Formula	Space group	Functional	Calculated excess of the least direct gap over the band gap, by the optimally tuned hybrid [eV]
CaIn(OH)S2	R-3m	an optimally tuned hybrid (PBE-based, with a spin-orbit correction)	0.00
Mg2SnSiN4	Pc, monoclinic	an optimally tuned hybrid (PBE-based, with a spin-orbit correction)	0.19